According to PBEsol+U, LaCrO3 [No. 62] (alternating spin-up and spin-down (110) planes) (remark: doubtful: it includes the strain energy of another functional's geometry) has an energy relative to the FM-initialized state of -43.07 meV per Cr atom.